Calculated properties

Formula	Symmetry	Functional	Result
trigonal Zn2Ni2Ca3P4	P-3m1, no. 164	DFT-r2SCAN	plasma frequency 3.34 eV; rms Fermi velocity 4.76 ×10⁵ m/s; resistivity times mean free path 25.0 ×10⁻¹⁶ Ω m²; lowest plasma frequency 0.24 eV; highest plasma frequency 4.09 eV; resistivity times mean free path along best axis 16.7 ×10⁻¹⁶ Ω m²
FeNi8Pd3	Pm	DFT-r2SCAN	site moments (Fe) 3.22 μB
CaYRu2Si2	P4mm	DFT-r2SCAN	states at the Fermi level per eV per atom of its element (Ca 3d) 0.51; states at the Fermi level per eV per atom of its element (Y 4d) 0.81; states at the Fermi level per eV per atom of its element (Ru 4d) 0.44; states at the Fermi level per eV per atom of its element (Si 3p) 0.28
rhombohedral Pd6Sr2BP	R-3m, no. 166	DFT-r2SCAN	elastic constant (C11) 147 GPa; elastic constant (C12) 80.5 GPa; elastic constant (C13) 102 GPa; elastic constant (C33) 147 GPa; elastic constant (C44) 39.4 GPa; elastic constant (C14) -13.7 GPa
triclinic C48H20Cl4	P-1, no. 2	r2SCAN+rVV10 shifted to the HSE06 gap	refractive index at long wavelengths 2.20; electronic permittivity 4.83; refractive index at 589 nm 2.54; birefringence at long wavelengths 0.746; birefringence at 589 nm 1.151; Abbe number 2.4
hexagonal ordered Hf0.5Ti0.5Zn3	P-6m2, no. 187	DFT-r2SCAN	electrons per atom (filled shells, Hf 5d) 4.2; band centre from the Fermi level (filled shells, Hf 5d) -2.21 eV; electrons per atom (filled shells, Ti 3d) 3.4; band centre from the Fermi level (filled shells, Ti 3d) -1.46 eV; electrons per atom (filled shells, Zn 3d) 9.9; band centre from the Fermi level (filled shells, Zn 3d) -7.54 eV
monoclinic BeCs2P2Se6	C2/c, no. 15	r2SCAN+rVV10	mean Bader basin volume (Cs) 37.5 Å³; mean Bader basin volume (Be) 2.5 Å³; mean Bader basin volume (P) 14.7 Å³; mean Bader basin volume (Se) 35.2 Å³
rhombohedral Os3Ba2RbO12	R-3m, no. 166	DFT-r2SCAN	states at Fermi level with spin-orbit coupling 0.12 per eV per atom
monoclinic Np2TlF8	C2/m, no. 12	r2SCAN+U	field gradient Vzz (Tl) 2.15 ×10²¹ V/m²; field gradient's asymmetry (Tl) 0.58
orthorhombic NiSr2As3	Fmmm, no. 69	DFT-r2SCAN	volume 24 Å³/atom
monoclinic La6PSe5	C2/m, no. 12	r2SCAN+rVV10	mean Bader charge (La) 1.57 e; mean Bader charge (P) -1.97 e; mean Bader charge (Se) -1.49 e
CoGa5	I4/mcm	DFT-r2SCAN	mean Bader basin volume (Co) 13.3 Å³; mean Bader basin volume (Ga) 16.0 Å³